Calculated properties

Sr₂Zn in I4/mmm by DFT-HSE06 → C44 11.17 GPa, polycrystalline Poisson's ratio ν (Hill average) 0.203, aggregate compressional wave velocity VP 3.156 km s⁻¹, transverse elastic wave velocity in the polycrystal 1.928 km s⁻¹, Debye temperature from elastic constants 187.2 K
In₄BPSb₄ in R3m by PET-OMAD-S (machine-learned potential) (remark: without LO-TO splitting) → highest-frequency Γ mode without LO–TO splitting 518 cm⁻¹
Ni₂GeS₄ in I4̄2m by MACE-MPA-0 (machine-learned potential) → Voigt–Reuss–Hill shear modulus 16.84 GPa, isotropic Young's modulus in the Voigt–Reuss–Hill (VRH) scheme 44.47 GPa, C11 51.03 GPa, C12 29.21 GPa, C13 38.72 GPa, C33 67.24 GPa
NaTlS in P4/nmm by DFT-HSE06 (remark: doubtful) → harmonic mean of the directional hole effective masses 1.411 mₑ
AgMgRhH₆ in F4̄3m by AM05 → mean atomic volume 8.3 Å³/atom
NiAs-type niobium monosulfide, +2% strain applied along the [11̄00] axis by MACE-MPA-0 (machine-learned potential) → min. optical phonon freq. at Γ (imag. as negative) 124.0 cm⁻¹
LiTiTe₂ in P3̄m1, in the LiScTe₂ lattice by r2SCAN+SOC → electronic DOS in a window of about ±0.2 eV centered on the Fermi energy 0.436 states/eV per atom, maximum spin magnetic moment on a single atom 0.949 Bohr magnetons, maximum on-site orbital magnetic moment (absolute value) 0.018 Bohr magnetons
Cu2CaGeTe4 in I-42m, -2.4% biaxial strain in the (100) plane by DFT-PBEsol → mean atomic volume 29.1 Å³/atom
ordered GaAs₀.₅Sb₀.₅ in R3̄m, in the Al₂AsSb lattice by DFT-r2SCAN → electronic DOS in a window of about ±0.2 eV centered on the Fermi energy 0.423 states/eV per atom, Fermi velocity averaged over the Fermi surface 9.940 10⁵ m/s
CaSnS₂ in P4/nmm, initial space group: Pmn21 by PET-OMat-S (machine-learned potential) → mean atomic volume 24.4 Å³/atom
Cd2HgZnS4 in P3m1 by BLYP → conduction-band effective mass 0.08 mₑ
Pd3In in R-3m by DFT-HSE06 → mean atomic volume 16.0 Å³/atom
ScZnAlO₄ in R3m, -3.6% strain applied along the [0001] axis by DFT (LDA) → calculated energy gap 3.64 eV
Hf₂Nb₂In in I4/mmm by DFT-r2SCAN → electron-phonon resistivity at 300 K 33.5 μΩ cm
ZrVGe in I4/mmm by DFT-r2SCAN → mean atomic volume 16.9 Å³/atom
CaNi₂Si₂N in I4/mmm by MACE-MPA-0 (machine-learned potential) → bulk modulus B0 85 GPa